First-principles data

PBEsol + non-self-consistent spin-orbit coupling on rescaled r2SCAN geometries gives a self-supporting film (orientation (112), thickness 1.12 nm) of tetragonal tantalum arsenide (TaAs) [I41md] (10 atomic layers thick, inequivalent surfaces, Ta termination on top) (remark: functionals differ widely on its moments) a density of states at the Fermi level of 0.706 states/(eV atom).
r2SCAN+rVV10 gives one K atom on free-standing monolayer 1H-WS2 with one S vacancy in the upper face (where it lands from above, in a periodic sheet of 80 atoms) a highest filled level relative to the vacuum (on the atom's side) of -4.22 eV and a lowest empty level relative to the vacuum (on the atom's side) of -3.63 eV.
r2SCAN+rVV10 predicts that tetrakis(dimethylamido)hafnium adsorbed on a full inhibitor layer of pyridine (bound by pyridine + H* → C5H6N*; 1.4 per nm²), less one molecule per cell, on amorphous TiO2 with 4.1 OH per nm² (1.46 nm² cell) (remark: not checked against measurements; one patch of a glass that a learned potential made) has a molecular adsorption energy (negative if bound) of -2.31 eV.
r2SCAN+rVV10 gives the reaction MoO2Cl2 → MoOCl2* + O* at a full inhibitor layer of 3-hexyne (bound by hexyne → C6H9* + ½ H2; 3.3 per nm²) on clean (110) facet of Mo (supercell area of 1.54 nm²) (remark: not checked against measurements; from a constrained structure, not a true saddle; the top may be a constrained point on the way into the layer) a transition-state energy (relative to the separated reactants) of 0.04 eV and a shift of the transition-state energy by the inhibitor (inhibited less uninhibited surface, each at its best site) of 5.20 eV.
r2SCAN predicts that an O atom (bonded to 2 In, 1 Ga and 1 Zn; 3.90 Å from the defect) at an O vacancy (charge +2; the missing O was bonded to 3 In and 1 Ga; nearest metals In at 2.1 Å, In at 2.5 Å, In at 2.5 Å, Ga at 2.8 Å and Ga at 3.7 Å) in In-Ga-Zn oxide (amorphous, 3:2:1 metal atomic ratio) (remark: such values missed their lab check; a learned potential made the glass) has a quadrupole coupling C_Q of ¹⁷O of -2.74 MHz and a field-gradient asymmetry η of 0.35.
PBE0-D3(BJ)//ωB97X-D3(BJ) predicts that the gas-phase dissociative electron attachment e⁻ + Ru(EtCp)Et(CO) → RuEt(CO) + EtCp⁻ (remark: not checked against measurements) has a thermochemical threshold energy at 0 K of 2.39 eV.
rev-vdW-DF2//r2SCAN+rVV10 predicts that an inhibitor layer of 1,2,4-triazole (bound by triazole + NH2* → C2H2N3* + NH3) on amorphous Si3N4 with 4.3 NH2 and 4.3 NH per nm² (1.16 nm² cell) (remark: r2SCAN+rVV10 missed its lab check on layers' densities and losses; one patch of a glass that a learned potential made; the slab has a lower form; this layer may not form) has a reaction energy per added molecule (from 0 to 0.9 per nm²) of -0.49 eV, a reaction energy per added molecule (from 0.9 to 1.7 per nm²) of -0.35 eV, a reaction energy per added molecule (from 1.7 to 2.6 per nm²) of -0.10 eV, a reaction energy per added molecule (from 2.6 to 3.4 per nm²) of 0.04 eV and a reaction energy per added molecule (from 3.4 to 4.3 per nm²) of 0.15 eV.
ωB97M-V/SMD//B3LYP-D4 gives the first transition state in the aqueous oxidation of the Si-H bond of Si(OH)3-H by HO2⁻ (3 further explicit waters, etchant at 1 mol/L, multistep oxidation; at this point: Si-O forms) a Si-H Wiberg bond order (bond to the leaving group) of 0.82, an intrinsic atomic orbital charge on the central Si of 1.66 e, an intrinsic atomic orbital charge on the leaving H of -0.24 e and a Si-O Wiberg bond order (forming bond) of 0.17.